Computed values

Task: estimate the r2SCAN+D3(BJ) result for SiAsS (space group P-1, No. 2) ([100] axis strained uniaxially by -1.2%).
Answer: lowest optical phonon at the zone centre (negative if imaginary) 116.9 cm⁻¹

Task: estimate the optB86b-vdW result for cobalt aluminide (space group P6/mmm, No. 191).
Answer: magnetic moment 0.26 μB per atom